Computed values

Crystal & System & Theory & Remark & Quadrupole coupling C_Q of ¹⁷O [MHz] \\
\hline
InGaZnO$_{4}$ (amorphous, low density, 4.75 g/cm³) & O atom (bonded to 2 In, 1 Ga and 1 Zn; 3.90 Å from the defect) at interstitial H (charge -1; as H on metal; nearest metals In at 1.8 Å, Ga at 2.8 Å, In at 3.1 Å, In at 3.1 Å and Zn at 3.2 Å) & LAK on r2SCAN geometries & such values missed their lab check; a learned potential made the glass; usually not the lowest form at this charge & -2.13 \\